Experiment gives Ag2O (Pn-3m) a band gap of 1.46 eV (p-type). At the DFT (LDA) level, the (111) surface of cuprite-type Ag₂O (slab thickness = 10.9 Å) shows a calculated band gap of 0.34 eV.